Simulation summary

## KAgHfTe2Se in P21/m, Se on Te's site, site 2e at 0.41 0.25 0.63, in the growth that favours it most
r2SCAN+rVV10 with HSE06 band edges results
ΔE_f(q = 0) with the Fermi energy at the VBM: 0.00 eV

## wesselsite (strontium copper tetrasilicate), Sr vacancy (Vac_{Sr}) diffusion, ion charge: 2, path: the easiest that leads in all three directions
r2SCAN on a learned potential's paths results
activation energy for migration in all three dimensions: 5.03 eV